Computed values

When stannite copper zinc germanium sulfide is calculated with HSE06, the computed least direct gap is 1.71 eV, the density is 4.32 g/cm³ and the energy above competing phases is 6 meV/atom. In the lab, it shows a band gap of 2.25 eV (stannite, 300 K, direct) and a density of 4.354 g/cm³ (stannite, 300 K, X-ray).